DFT results

crystal & system & theory & remark & rise in G at 25 °C evaluated between the same two points as the ωB97M-V barrier [kJ mol⁻¹] \\
\hline
OH⁻-induced Si–N bond breaking in water at the Si(NH$_2$)-NH vertex of a Si$_4$(NH)$_6$ cage that represents silicon nitride and carries H at its remaining vertices & 3 additional explicit water molecules, 1 M etchant, associative mechanism & B3LYP-D4/C-PCM & this method missed its lab check; ωB97M-V's Si-N barriers are far below those from measured etch rates & 54.2 \\
cleavage of the Ge–O bond by H$_2$O$_2$ (O–O bond retained) in water for the Ge(OH)$_3$-OGe(OH)$_3$ cluster model of GeO$_2$ & 3 additional explicit water molecules, 1 M etchant, associative mechanism & B3LYP-D4/C-PCM & this method missed its lab check & 34.5 \\